With scalar-relativistic MP2, we obtain for an isolated pair of neutral Be and Ru atoms (lowest electronic state found, relative to the separate atoms) (remark: not checked against measurements) a pair interaction energy at an interatomic distance of 0.9 Å of 45.81 eV, a pair interaction energy at an interatomic distance of 1 Å of 27.29 eV, a pair interaction energy at an interatomic distance of 1.1 Å of 16.66 eV, a pair interaction energy at an interatomic distance of 1.2 Å of 10.04 eV, a pair interaction energy at an interatomic distance of 1.3 Å of 5.233 eV and a pair interaction energy at an interatomic distance of 1.4 Å of 2.049 eV.
With scalar-relativistic ωB97M-V, we obtain for a neutral Ca atom interacting with a neutral Zn atom in vacuum (lowest-lying state found, measured from the free-atom dissociation limit) (remark: not checked against measurements) a pair interaction energy at an interatomic distance of 1.1 Å of 58.95 eV, a pair interaction energy at an interatomic distance of 1.2 Å of 39.84 eV, a pair interaction energy at an interatomic distance of 1.3 Å of 27.45 eV, a pair interaction energy at an interatomic distance of 1.4 Å of 19.42 eV, a pair interaction energy at an interatomic distance of 1.5 Å of 14.16 eV and a pair interaction energy at an interatomic distance of 1.6 Å of 10.63 eV.
Calculations on an isolated pair of neutral He and La atoms (lowest electronic state found, relative to the separate atoms) with scalar-relativistic LDA (remark: not checked against measurements) yield a pair interaction energy at an interatomic distance of 1.4 Å of 6.009 eV, a pair interaction energy at an interatomic distance of 1.5 Å of 3.990 eV, a pair interaction energy at an interatomic distance of 1.6 Å of 2.596 eV, a pair interaction energy at an interatomic distance of 1.8 Å of 1.036 eV, a pair interaction energy at an interatomic distance of 2 Å of 0.405 eV and a pair interaction energy at an interatomic distance of 2.2 Å of 0.164 eV.
With scalar-relativistic PBE0, we obtain for a neutral Al atom interacting with a neutral Sc atom in vacuum (lowest-lying state found, measured from the free-atom dissociation limit) (remark: not checked against measurements) a pair interaction energy at an interatomic distance of 1.6 Å of 6.479 eV, a pair interaction energy at an interatomic distance of 1.8 Å of 3.040 eV, a pair interaction energy at an interatomic distance of 2 Å of 0.855 eV, a pair interaction energy at an interatomic distance of 2.2 Å of -0.385 eV and a pair interaction energy at an interatomic distance of 2.4 Å of -0.958 eV.